Within the Wannier-Mott model (on r2SCAN's masses and permittivity), Ga2TeSe2 [Cc] is found to have a binding energy of the exciton by the Wannier-Mott model of 0.0133 eV and a radius of the exciton by the Wannier-Mott model of 58.0 Å.
Within the Wannier-Mott model (on r2SCAN's masses and permittivity), In6WO12 [R-3] is found to have a binding energy of the exciton by the Wannier-Mott model of 0.145 eV and a radius of the exciton by the Wannier-Mott model of 10.3 Å.
BaAg2Te2 [Pnma] was studied in the Wannier-Mott model (on r2SCAN's masses and permittivity), where its binding energy of the exciton by the Wannier-Mott model equals 0.026 eV and its radius of the exciton by the Wannier-Mott model equals 31.0 Å.